Computed values

- ZnO (P6_3mc), B4 structure, stretched in the [0001] direction, other stresses relaxed to a constant 2 GPa hydrostatic tension, stress and strain as increments from the hydrostatic state: r2SCAN meta-GGA lowest phonon frequency (over a small supercell's wavevectors without the translations, negative if imaginary, at 15% tensile strain) 2.15 THz
- PtCoO2 (R-3m), delafossite structure, in tension along [10-10], other stresses relaxed: r2SCAN meta-GGA lowest phonon frequency (over a small supercell's wavevectors without the translations, negative if imaginary, at 17.5% tensile strain) 0.29 THz
- NiAl3 (Pnma), cementite-type structure, axes c < a < b, in tension along [010], other stresses relaxed: r2SCAN meta-GGA (remark: past the first instability in r2SCAN) lowest phonon frequency (of the zone-centre optical modes, negative if imaginary, at 12.5% tensile strain) 2.94 THz
- Co (Fm-3m), tensile axis ∥ [100], all other σij = 0: DFT (PBEsol) (remark: past the first instability in PBEsol) lowest phonon frequency (over a small supercell's wavevectors without the translations, negative if imaginary, at 15% tensile strain) -1.58 THz, lowest phonon frequency (over a small supercell's wavevectors without the translations, negative if imaginary, at 17.5% tensile strain) -2.38 THz, lowest phonon frequency (over a small supercell's wavevectors without the translations, negative if imaginary, at 27.5% tensile strain) -4.08 THz
- Si2N2O (Cmc2_1), sinoite structure (lattice parameters c < b < a), tension along [010] under uniaxial stress: r2SCAN meta-GGA lowest phonon frequency (over a small supercell's wavevectors without the translations, negative if imaginary, at 27.5% tensile strain) 5.43 THz
- NaCl (Fm-3m), under (110)[1-10] shear, all other stress components relaxed: r2SCAN meta-GGA lowest phonon frequency (over a small supercell's wavevectors without the translations, negative if imaginary, at 14% shear strain) 0.46 THz
- NbAl3 (I4/mmm), D022 structure, in uniaxial strain normal to (100), lateral lattice held: r2SCAN meta-GGA (remark: past the first instability in r2SCAN) lowest phonon frequency (over a small supercell's wavevectors without the translations, negative if imaginary, at 18% tensile strain) -0.39 THz, lowest phonon frequency (over a small supercell's wavevectors without the translations, negative if imaginary, at 21% tensile strain) -2.11 THz
- Al3Sc (Pm-3m), L12 phase, under P = 4 GPa, shear on the (111) plane in the [11-2] direction, remaining stress components relaxed, shear stress and strain referred to the hydrostatically compressed state: r2SCAN meta-GGA lowest phonon frequency (over a small supercell's wavevectors without the translations, negative if imaginary, at 17.5% shear strain) 1.52 THz